Simulation summary

* trigonal Se2 Si1 (P$\bar{3}$m1), +1.5% biaxial strain in the (0001) plane: TASK mean electron mass 0.35 electron masses